First-principles data

HSE06 on r2SCAN geometries run on InGaZnO4 in a low-density amorphous state at 5.53 g/cm³, In atom (bonded to 6 O; to 5 O without the defect; 2.50 Å from the defect) at interstitial H (charge -1; as a hydroxyl; nearest metals In at 2.5 Å, Ga at 2.5 Å, Ga at 2.6 Å, Zn at 2.6 Å and In at 3.1 Å) (remark: such values missed their lab check, which had only other elements; a learned potential made the glass; metals trap two of the electrons, and in HSE06 such forms are almost never as stable as charge +1; includes a lasting rearrangement of the glass) finished: quadrupole coupling C_Q of ¹¹⁵In = 185 MHz